According to r²SCAN+rVV10, O-covered CoSi₂(111), Si-Co-Si trilayer terminated (3.6 O per nm², starting from the bare surface) (1.10 nm² slab cell) (remark: a rebuilt layer, which a real surface needn't reach; from a provisional projection) has an ICOHP(O-Si), mean for added O bonded to 2 Si of -8.02 eV and an average O–Si ICOBI of added O atoms coordinated to 2 Si of 0.73.